We ran r²SCAN on BaSrMgZnN (No. 47) (1 + 1 superlattice) and found that its average distance between Sr and its 2 nearest neighbours is 2.704 Å.